| compound | symmetry | case | method | theoretical minimum vertical band gap [eV] |
|---|---|---|---|---|
| GaAsP₂Se₆ | R3, no. 146 | freestanding sheet, 1 layer | r2SCAN+rVV10 | 1.323 |